Computed values

compound, space group, system, method, remark, result
tetragonal Al1 Ni2 Ta1, #123, -, optB86b-vdW, -, density of states within about 0.2 eV of the Fermi level 0.679 states/eV per atom
trigonal Ge1 S1 Sc2, #156, -, LAK, -, density of states within about 0.2 eV of the Fermi level 0.579 states/eV per atom
monoclinic Ga3 Te4, #12, -, HSE06, -, density of states within about 0.2 eV of the Fermi level 0.177 states/eV per atom
hexagonal Hf1 N2 Si1 Zr4, #187, (0001) plane strained biaxially by -1.2%, r²SCAN, -, "density of states within about 0.2 eV of the Fermi level 0.549 states/eV per atom; energy relative to the unstrained cell 4.637 meV/atom; mean in-plane stress, positive in tension -3.711 GPa"
tetragonal Cu1 In1 Pd2, #123, -, r²SCAN+SOC, -, density of states within about 0.2 eV of the Fermi level 0.208 states/eV per atom; mean Fermi velocity 6.257 10⁵ m/s
1T-VSe2, P-3m1, at 0.5 GPa, HSE06+D3(BJ), -, density of states within about 0.2 eV of the Fermi level 0.195 states/eV per atom; spin polarisation near the Fermi level 75.88 %; largest spin moment on one atom 1.274 μB
rhombohedral Bi1 In2 Se1, #166, -, PBEsol, doubtful, density of states within about 0.2 eV of the Fermi level 0.405 states/eV per atom
CsCl-type AgSc, -, (001) plane strained biaxially by +1%, r²SCAN, -, "density of states within about 0.2 eV of the Fermi level 0.717 states/eV per atom; mean Fermi velocity 5.187 10⁵ m/s; energy relative to the unstrained cell 0.981 meV/atom; mean in-plane stress, positive in tension 0.947 GPa"
tetragonal Cu1 In5, #123, (100) plane strained biaxially by -1.5%, LDA, -, "density of states within about 0.2 eV of the Fermi level 0.428 states/eV per atom; energy relative to the unstrained cell 2.100 meV/atom; mean in-plane stress, positive in tension -0.815 GPa"
rhombohedral Ag1 Ti1, #166, -, PBEsol+SOC, -, density of states within about 0.2 eV of the Fermi level 1.298 states/eV per atom; energy relative to the P4/mmm structure 68.07 meV/atom
YTi2S4I, P4/mmm, -3% biaxial strain in the (001) plane, r²SCAN, -, "density of states within about 0.2 eV of the Fermi level 0.712 states/eV per atom; energy relative to the unstrained cell 30.77 meV/atom; mean in-plane stress, positive in tension -5.505 GPa"
Hf4FeCuP2, Pm, -, r²SCAN, -, density of states within about 0.2 eV of the Fermi level 0.573 states/eV per atom
LuNi2 Laves phase, -, -, HSE06, -, density of states within about 0.2 eV of the Fermi level 0.421 states/eV per atom
Ta2MoOs, Fm-3m, on the lattice of Ta2MoFe, MN15-L, -, density of states within about 0.2 eV of the Fermi level 0.279 states/eV per atom; mean Fermi velocity 5.213 10⁵ m/s
rhombohedral Rh3 Y2 Zr2, #166, -, rMS-RPBEl, -, density of states within about 0.2 eV of the Fermi level 0.604 states/eV per atom
rhombohedral Cr1 Nb1 O3, #167, -, r²SCAN, -, density of states within about 0.2 eV of the Fermi level 0.457 states/eV per atom; spin polarisation near the Fermi level 92.34 %; largest spin moment on one atom 3.982 μB